Calculated properties

Ba4HfZrO8 [Cmmm] by SCAN (remark: doubtful: it includes the strain energy of another functional's geometry) → energy of mixing ΔE_mix (reference states: Ba2ZrO4 and Ba2HfO4, both in space group I4/mmm) -0.151 meV atom⁻¹